bromellite (BeO), migration of the Ru interstitial, path: the lowest for long-range travel within one plane, charge +1
functional: r2SCAN
remark: a rival form or path lies close; the supercell may bias an open shell's anisotropy; a doubtful electronic state; not checked against measurements
E_m(ΔV/V_0 = -1.5%, hydrostatic strain): 1.175 eV
E_m(ΔV/V_0 = +1.5%, hydrostatic strain): 1.208 eV
migration barrier E_m (ε_biaxial = +2%, (001) plane): 0.984 eV
E_m under [100] uniaxial stress at -1% strain (most favourable orientation): 1.223 eV
E_m under [100] uniaxial stress at +1% strain (most favourable orientation): 1.097 eV

BN (F-43m), migration of the Mo interstitial, path: the lowest for long-range travel, charge +2
functional: r2SCAN
remark: a rival form or path lies close; not checked against measurements
E_m(ΔV/V_0 = -1.5%, hydrostatic strain): 1.579 eV
E_m(ΔV/V_0 = +1.5%, hydrostatic strain): 1.832 eV
lowest migration barrier over all orientations under -2% biaxial strain in the (001) plane: 1.328 eV
lowest migration barrier over all orientations under +2% biaxial strain in the (001) plane: 1.983 eV
E_m under [110] uniaxial stress at -1% strain (most favourable orientation): 1.817 eV
E_m under [110] uniaxial stress at +1% strain (most favourable orientation): 2.070 eV

bixbyite In2O3 (Ia-3), migration of the Ni interstitial, path: the lowest for long-range travel, charge +2
functional: r2SCAN
remark: the supercell may bias an open shell's anisotropy; not checked against measurements
E_m(ΔV/V_0 = -1.5%, hydrostatic strain): 1.343 eV
E_m(ΔV/V_0 = +1.5%, hydrostatic strain): 1.128 eV
lowest migration barrier over all orientations under -2% biaxial strain in the (001) plane: 1.289 eV
lowest migration barrier over all orientations under +2% biaxial strain in the (001) plane: 1.011 eV
E_m under [110] uniaxial stress at -1% strain (most favourable orientation): 1.214 eV
E_m under [110] uniaxial stress at +1% strain (most favourable orientation): 1.180 eV

AlAs, migration of the Ag interstitial, path: the lowest for long-range travel, charge +1
functional: r2SCAN
remark: a rival form or path lies close; not checked against measurements
E_m(ΔV/V_0 = -1.5%, hydrostatic strain): 0.323 eV
E_m(ΔV/V_0 = +1.5%, hydrostatic strain): 0.260 eV
lowest migration barrier over all orientations under -2% biaxial strain in the (001) plane: 0.341 eV
lowest migration barrier over all orientations under +2% biaxial strain in the (001) plane: 0.256 eV
E_m under [110] uniaxial stress at -1% strain (most favourable orientation): 0.290 eV
E_m under [110] uniaxial stress at +1% strain (most favourable orientation): 0.270 eV

rock-salt TaC, migration of the He interstitial, path: the lowest for long-range travel
functional: PBEsol
remark: not checked against measurements
E_m(ΔV/V_0 = -1.5%, hydrostatic strain): 0.722 eV
E_m(ΔV/V_0 = +1.5%, hydrostatic strain): 0.611 eV
lowest migration barrier over all orientations under -2% biaxial strain in the (001) plane: 0.500 eV
lowest migration barrier over all orientations under +2% biaxial strain in the (001) plane: 0.226 eV
E_m under [100] uniaxial stress at -1% strain (most favourable orientation): 0.536 eV
E_m under [100] uniaxial stress at +1% strain (most favourable orientation): 0.538 eV